Calculated properties

low-density amorphous InGaZnO₄ (5.24 g/cm³), O atom (bonded to 2 In and 2 Zn; 2.79 Å from the defect) at interstitial H (charge -1; as H on metal; nearest metals Ga at 1.6 Å, Zn at 2.4 Å, Zn at 2.4 Å, Zn at 2.8 Å and In at 3.0 Å) by r2SCAN (remark: not checked against measurements; a learned potential made the glass; usually not the lowest form at this charge; without the cell's charged background, about 0.2 eV higher per unit of positive charge; with the core hole its sign may differ) -> initial-state O 1s binding energy relative to the average for oxygen in the defect-free film 0.38 eV, initial-state O 1s core-level shift (CLS) from the same atom's binding energy in the pristine structure -0.15 eV
a-InGaZnO (In:Ga:Zn = 2:1:2), O atom (bonded to 1 In, 1 Ga and 2 Zn; 3.93 Å from the defect) at interstitial H (charge -1; as a hydroxyl; nearest metals Zn at 2.4 Å, In at 2.5 Å, Zn at 2.7 Å, Zn at 2.7 Å and In at 2.9 Å) by r2SCAN (remark: not checked against measurements; a learned potential made the glass; metals trap two of the electrons, and in HSE06 such forms are almost never as stable as charge +1; includes a lasting rearrangement of the glass; without the cell's charged background, about 0.2 eV higher per unit of positive charge; with the core hole its sign may differ) -> initial-state O 1s binding energy relative to the average for oxygen in the defect-free film 0.33 eV, initial-state O 1s core-level shift (CLS) from the same atom's binding energy in the pristine structure 0.31 eV